First-principles data

| Compound | Symmetry | Case | Theory | Remark | Electron effective mass m* [m_e] |
|---|---|---|---|---|---|
| YGaO3 | R-3c | - | DFT (r2SCAN) | - | 0.53 |
| Mg2Cd3S4Se | Imm2 | - | r2SCAN+rVV10 | - | 0.20 |
| RbSbTe2 | R3m | - | TASK | - | 0.20 |
| Ca2MnBr6 | C2/m | - | rVV10 | doubtful | 2.07 |
| Sc3AlAs4S16 | I-4 | - | DFT (PBEsol) | - | 0.84 |
| CdSbAsO5 | P-1 | - | DFT (PBEsol) | - | 1.17 |
| Hf2Pt3S7Se3 | Cm | - | HSE06+D3(BJ) | doubtful | 0.83 |
| CdHg2Zn2Se5 | R3m | - | DFT (r2SCAN) | doubtful: the gap is so narrow that the bands may be inverted | 0.04 |
| Sn2PtS6 | C2/m | nanosheet, thickness 1 layer | r2SCAN+rVV10 | - | 0.75 |
| CsTlTe | P3m1 | - | DFT (LDA) | - | 1.07 |
| K3InBr4 | I4/mmm | - | DFT (r2SCAN) | - | 0.42 |
| Pb6S2SeTe3 | C2/m | - | vdW-DF2 | doubtful | 0.14 |
| FrCs3H4O4 | P1 | - | DFT (PBEsol) | - | 0.32 |
| Si3GeS4 | C2 | - | r2SCAN+D3(BJ) | doubtful | 0.26 |
| Mg2VI6 | P-31m | sheet, 1 layer | rVV10 | doubtful | 2.21 |
| V2CdCl6 | C2/m | nanosheet, thickness 1 layer | hybrid DFT (HSE06) | not the ground state | 0.70 |
| RaBr4 | P-1 | - | DFT (PBEsol) | - | 0.57 |
| CaSb2F12 | P-1 | - | rVV10 | - | 0.89 |
| SrAs2Se4 | P1 | - | TM | - | 0.31 |
| Mg2Cd2S3Se | Cm | - | hybrid DFT (HSE06) | - | 0.21 |
| InGa3Al8As12 | Cm | - | DFT (PBEsol) | - | 0.08 |
| RhTeBr | C2/m | - | r2SCAN+D3(BJ) | doubtful | 0.40 |
| SiP | R3m | - | DFT (r2SCAN) | - | 0.31 |
| CsTe | Pbam | - | DFT (PBEsol) | - | 0.94 |